| formula | symmetry | method | result |
|---|---|---|---|
| CsRaBi | P4/nmm | HSE06 hybrid DFT | calculated least direct gap 0.75 eV |
| orthorhombic CaAl2ThO6 (calcium aluminum thorium oxide) | Pmn21, #31 | DFT (PBE) | calculated least direct gap 4.98 eV |
| monoclinic KAgBi2O4 (potassium silver bismuth oxide) | C2/m, #12 | HSE06 hybrid DFT | calculated least direct gap 3.09 eV |
| cubic Lu2SnS4 (lutetium tin sulfide) | Fd-3m, #227 | HSE06 hybrid DFT | calculated least direct gap 2.11 eV |
| cubic CaMoF6 (calcium molybdenum fluoride) | Fm-3m, #225 | HSE06 hybrid DFT | calculated least direct gap 2.27 eV; density 2.78 g/cm³ |
| tetragonal LiAgIn2Te4 (lithium silver indium telluride) | I-42m, #121 | HSE06 hybrid DFT | calculated least direct gap 1.22 eV |
| tetragonal BaMoO3 (barium molybdenum oxide) | P4/mbm, #127 | r2SCAN+U | calculated least direct gap 1.10 eV |
| orthorhombic CoBrF | I212121, #24 | r2SCAN+U | calculated least direct gap 3.66 eV |
| orthorhombic LuAlSe3 (lutetium aluminum selenide) | Cmc21, #36 | HSE06 hybrid DFT | calculated least direct gap 2.79 eV |
| hexagonal NaLa2C3O9F | P-6m2, #187 | HSE06 hybrid DFT | calculated least direct gap 6.02 eV |
| orthorhombic CsTlHfO3 (cesium thallium hafnium oxide) | Amm2, #38 | HSE06 hybrid DFT | calculated least direct gap 3.82 eV; density 7.65 g/cm³ |
| SrBi2O6 | P-31m | r2SCAN meta-GGA | calculated least direct gap 2.01 eV |